Simulation summary

amorphous phase of In-Ga-Zn-O with 5:1:6 cation stoichiometry, O atom (neighbours Zn at 1.86 Å (which has 4 O), Zn at 1.89 Å (4 O), In at 2.05 Å (3 O); 3.53 Å from the defect) at an O vacancy (charge +1; the missing O was bonded to 2 In and 2 Zn; nearest metals In at 2.0 Å, Zn at 2.1 Å, In at 2.2 Å, Zn at 2.6 Å and Ga at 3.6 Å)
functional: HSE06 on r2SCAN geometries
remark: a learned potential made the glass; this form is never the stable one in HSE06
s-projected atomic spin population (PAW sphere): 0.003 electrons
p-electron spin moment of the atom within its PAW sphere: 0.046 electrons